Computed values

Compound & Space group & System & Functional & Result \\
\hline
Cd4SSe2Te & P3m1 & -1% biaxial strain in the (0001) plane & DFT-r2SCAN & E(ε) − E(0) 1.760 meV/atom; average in-plane stress (σxx + σyy)/2 (tensile > 0) -0.829 GPa \\
LuFe2O4 & #12 & +1% biaxial strain in the (001) plane & MACE-MPA-0 (machine-learned potential) & E(ε) − E(0) -4.111 meV/atom; average in-plane stress (σxx + σyy)/2 (tensile > 0) 1.809 GPa \\
Cd2Hg2STe3 & #6 & +1.2% biaxial strain in the (100) plane & PET-OMAD-S+D3(BJ) (machine-learned potential) & E(ε) − E(0) 0.940 meV/atom; average in-plane stress (σxx + σyy)/2 (tensile > 0) 0.402 GPa \\
IrCo3Si4 & #146 & +4.5% shear strain between [0001] and [1-100] & revPBE & E(ε) − E(0) 7.272 meV/atom; stress in shear 4.424 GPa \\